Calculated properties

Sc2PdGa3 in P63/mmc, (10-10) surface, 9.1 Å film / PBEsol / surface energy σ: 1.32 J/m²
orthorhombic Ca₃Al₂Si₂(100) slab in Immm, thickness t = 10.2 Å / optPBE-vdW (remark: doubtful: it includes the strain energy of another functional's geometry) / surface energy σ: 1.19 J/m²
tetragonal Cr₂Co₅Ni in I4/mmm / PET-OMat-S (machine-learned potential) / transverse elastic wave velocity in the polycrystal: 3.719 km/s / Debye temperature from elastic wave velocities: 551.3 K
Au3Cu8 in C2/m, neutral Cu vacancy (site 3 of 4), 33-atom cell, Au-rich / PBEsol / ΔE_f: 0.89 eV